According to r2SCAN on HSE06 geometries, a complex of a magnesium atom occupying a hafnium lattice site and an oxygen vacancy in HfO2 (hafnium(IV) oxide) (#29) (charge -1, spin 1/2, on the O site with 3 Hf at a mean 2.10 Å, about C1 symmetry, nucleus: Hf with 7 O at 2.04 to 2.27 Å, 3.52 Å from the atom with the most spin) (remark: hardly checked against measurements for such a metal; the electron may be partly the host's own; the orbital term is left out, and may be large; the isotropic part lacks core polarization) has a ¹⁷⁷Hf isotropic hyperfine parameter a_iso of 22.1 MHz and a ¹⁷⁷Hf anisotropic hyperfine parameter b (A∥ = a + 2b) of 0.58 MHz.
At the DD-PBE0 on HSE06 geometries level, a complex of an yttrium atom occupying a zirconium lattice site and the hydrogen interstitial in HfZrO4 (hafnium zirconate) (#7) (polar orthorhombic phase, Hf and Zr in alternate (001) planes, charge +1, spin 1/2, about C1 symmetry, nucleus: Hf with 7 O at 2.05 to 2.22 Å, 2.15 Å from the atom with the most spin) (remark: a lower, rearranged state exists; the isotropic part lacks core polarization) shows a ¹⁷⁷Hf isotropic hyperfine parameter a_iso of -21.1 MHz and a ¹⁷⁷Hf anisotropic hyperfine parameter b (A∥ = a + 2b) of 0.67 MHz.
According to DD-PBE0 on HSE06 geometries, a hafnium atom occupying an aluminum lattice site in AlN (aluminium nitride) (charge -1, spin 1, about Cs symmetry, nucleus: Hf with 5 N at 2.06 to 2.80 Å, part of the defect and with the most spin) (remark: hardly checked against measurements for such a metal; the ground state is unsure; the orbital term is left out, and may be large; the isotropic part lacks core polarization) has a ¹⁷⁷Hf isotropic hyperfine parameter a_iso of 83.0 MHz and a ¹⁷⁷Hf anisotropic hyperfine parameter b (A∥ = a + 2b) of 13.2 MHz.
According to PBEsol on HSE06 geometries, a complex of an aluminum atom occupying a silicon lattice site and a fluorine atom occupying an oxygen lattice site in hafnon (hafnium(IV) silicate) (charge -1, spin 1/2, about Cs symmetry, nucleus: Hf with 7 O at 2.14 to 2.32 Å and 1 F at 2.23 Å, with the most spin) (remark: hardly checked against measurements for such a metal; this charge is never the stable one; the orbital term is left out, and may be large; the isotropic part lacks core polarization) has a ¹⁷⁷Hf isotropic hyperfine parameter a_iso of -63.2 MHz and a ¹⁷⁷Hf anisotropic hyperfine parameter b (A∥ = a + 2b) of -14.4 MHz.